Computed values

Calculations on the vacancy-ordered double perovskite SnCs2Cl6 (1 1 0) surface (film 3.7 angstroms in thickness) with HSE06@PBE yield a VBM depth below vacuum of 7.99 eV. Calculations on Ga2AlInAsPSb2 (Cm, #8) with AM05 yield an atomic volume of 26.4 Å³ per atom. With HSE06@PBE, we obtain for the (100) surface of GaAlS3 (C2/m) (15.1 Å film) a calculated E_g of 2.58 eV. With optB88-vdW, we obtain for a sheet of W3S4Se2 (Cm) (1 layer) (remark: doubtful) an E_vac − E_CBM of 3.57 eV.